Computed values

[hybrid DFT (HSE06)] C interstitial near the interface of SiO₂ on the (0001) and (000-1) faces of 4H-SiC, model 3, 0.6 Å into the amorphous SiO2 from interface 2, the C face, (000-1), of 4H-SiC against SiO2, bonded to 1 C + 1 O at charge +2, bonded to 1 C + 1 H + 2 Si at charge -2, Fermi level at the VBM of 4H-SiC, against graphite (remark: one site in one model; includes a wider rearrangement of the stack; not checked against measurements): formation energy (charge 0) = 2.91 eV
[r2SCAN on r2SCAN+rVV10 geometries] bixbyite-phase In₂O₃(111) after hydroxylation, with 3.4 OH/nm² in bridging positions, surface In atom (bonded to 5 O; 1.3 Å below the adsorbate-free surface's top heavy atom) beside the adsorbed product of the step O-H* + ZrCp(NMe2)3 → O-Zr(C5H5)(NMe2)2* + HNMe2, θ = 0.56 nm⁻² (remark: the product may have lower forms): Bader charge of In (ground state) = 1.88 e, Bader charge of In (with the core hole, counting its charge) = 2.27 e
[HSE06 on r2SCAN geometries] amorphous Ga₂O₃, Ga atom (bonded to 4 O; 3.57 Å from the defect) at interstitial H (charge -1; as a hydroxyl; nearest metals Ga at 2.4 Å, Ga at 2.5 Å, Ga at 2.7 Å, Ga at 3.3 Å and Ga at 3.3 Å) (remark: such values missed their lab check; a learned potential made the glass; metals trap two of the electrons; includes a lasting rearrangement of the glass): quadrupole coupling C_Q of ⁷¹Ga = -13.9 MHz
[DFT-PBEsol] Cl diffusion along the coincidence interface of Mo(110) with bcc Ta(110), matched at 9:8 surface cells, rotated by 19.5°, Ta strained by 1.1% and 1.1% (remark: the same calculation in r2SCAN missed its lab check; an idealized interface; metastable, as the host can rebuild around the defect; the defect probably lies lower away from the interface; an atom of the conductor has entered the other material): segregation energy from its most stable site in bulk Mo (negative if bound) = -1.65 eV
[DFT (r2SCAN)] amorphous In-Zn-O with In:Zn = 1:1, O atom (bonded to 2 In and 2 Zn; 3.56 Å from the defect) at an O vacancy holding two H (charge 0; as two H on metals; the missing O was bonded to 3 In and 1 Zn; nearest metals Zn at 1.9 Å, In at 2.1 Å, In at 2.2 Å, In at 2.8 Å and In at 3.0 Å) (remark: such values missed their lab check; a learned potential made the glass): quadrupole coupling C_Q of ¹⁷O = 2.13 MHz, field-gradient asymmetry η = 0.56
[DD-r2SCAN] alpha-germanium, Bi_Ge-C_Ge pair, M_tot = 1 μ_B at q = 0, M_tot = 0 μ_B at q = -1 (remark: such values missed their lab check): relaxation energy (charge 0, from the geometry of charge -1) = 0.13 eV, Huang Rhys factor (charge 0, from the geometry of charge -1) = 7.0, effective phonon energy (charge 0, along the 0/-1 configuration coordinate) = 18 meV, effective phonon energy (charge -1, along the 0/-1 configuration coordinate) = 16 meV, emission width at 0 K (hole capture at charge -1) = 0.12 eV
[hybrid DFT (HSE06)] o-hafnium dioxide (space group Pca2₁), F_O-F_O pair, charge -1, spin 1/2, on the O site with 3 Hf at a mean 2.10 Å and the O site with 4 Hf at a mean 2.18 Å, about C1 symmetry, nucleus: Hf with 6 O at 2.07 to 2.42 Å, with the most spin (remark: hardly checked against measurements for such a metal; this charge is never the stable one; the electron may be partly the host's own; the orbital term is left out, and may be large; the isotropic part lacks core polarization): principal ¹⁷⁷Hf hyperfine value (smallest in size) = 4.51 MHz, principal ¹⁷⁷Hf hyperfine value (middle in size) = -6.01 MHz, principal ¹⁷⁷Hf hyperfine value (largest in size) = -10.5 MHz
[HSE06 on r2SCAN geometries] amorphous InGaZnO_x (In/Ga/Zn molar ratio 1/4/1), O atom (bonded to 2 Ga and 1 Zn; 2.90 Å from the defect) at an O vacancy holding two H (charge 0; as two H on metals; the missing O was bonded to 1 In, 1 Ga and 1 Zn; nearest metals Ga at 1.7 Å, Zn at 2.1 Å, In at 2.3 Å, Ga at 3.3 Å and Ga at 3.7 Å) (remark: such values missed their lab check; a learned potential made the glass): quadrupole coupling C_Q of ¹⁷O = 6.51 MHz
[DFT (r2SCAN)] amorphous In-Zn-O with In:Zn = 1:2, O atom (neighbours Zn at 1.94 Å (which has 5 O), In at 2.08 Å (6 O), In at 2.08 Å (5 O); 3.18 Å from the defect) at an O vacancy holding one H (charge -1; as H on metal; the missing O was bonded to 3 Zn; nearest metals Zn at 1.7 Å, Zn at 1.7 Å, Zn at 2.8 Å, Zn at 3.1 Å and In at 3.1 Å) (remark: not checked against measurements; a learned potential made the glass; it may ionize in a larger cell; metals trap two of the electrons, and in HSE06 such forms are almost never as stable as charge +1; includes a lasting rearrangement of the glass; without the cell's charged background, about 0.2 eV higher per unit of positive charge; with the core hole its sign may differ): initial-state O 1s binding-energy shift (relative to its element's mean in the defect-free film) = -0.62 eV, initial-state O 1s binding-energy shift (relative to the same atom without the defect) = -0.96 eV
[PBEsol ΔSCF on r2SCAN+rVV10 geometries] pristine anatase TiO₂(101), surface Ti atom (bonded to 5 O, and to F of the adsorbate; 0.8 Å below the adsorbate-free surface's top heavy atom; one of 2 alike) beside intact adsorbed hexafluorobutadiene, θ = 0.86 nm⁻² (remark: its lab check passed, but had no case like this; its calibration, in a metal, may not carry over; at best metastable, as a reacted form is lower; less sure, as electrons probably drifted into a level that the hole pulls down; less sure for a transition metal in a compound): core-level Ti 2p3/2 binding energy (from the vacuum level of the adsorbate-free surface, calibrated to one measured line) = 462.90 eV
[DD-PBE0 on r2SCAN geometries] single interstitial Zr atom in a-Si₃N₄, E_F − E_VBM = E_g/2 (remark: not checked against measurements; a learned potential made the glass; no lower charge was tried; the guest binds to a flaw of the glass in some cells): most stable charge state = 0.00 e
[r2SCAN+rVV10] AlN(101̄0) with NH₂ and H coadsorbed on all surface Al and N sites, respectively (one per site), reaction N-H* + Si2Cl6 → N-Si(SiCl3)Cl2* + HCl (first ligand exchange; SiCl3 = trichlorosilyl), cell area 0.93 nm²: highest occupied level of the slab (before the step, relative to vacuum) = -5.28 eV, lowest unoccupied level of the slab (before the step, relative to vacuum) = -1.14 eV, highest occupied level of the slab (after the step, with any gaseous product gone, relative to vacuum) = -5.99 eV, lowest unoccupied level of the slab (after the step, with any gaseous product gone, relative to vacuum) = -1.89 eV